Calculated properties

r2SCAN run on ordered In0.4Ga0.2Al0.4P (#119), +2.25% shear, axes [110] and [001] finished: mean distance to the nearest neighbour = 2.406 Å, shortest distance from Ga to its first shell of neighbours = 2.377 Å, longest distance from Ga to its first shell of neighbours = 2.394 Å